1. [Ru(NH3)(OH)(H2O)4]⁺ cation in water, octahedral, singlet: ωB97M-V/SMD//B3LYP-D4 with no outer waters Wiberg bond order from Ru to ammonia 0.43, Wiberg bond order from Ru to hydroxide 0.45, lowest Wiberg bond order from Ru to water 0.22, highest Wiberg bond order from Ru to water 0.28
2. [Ru(NH3)6]³⁺ in aqueous solution, octahedral, doublet: ωB97M-V/SMD//B3LYP-D4 with no outer waters Wiberg bond order from Ru to ammonia 0.41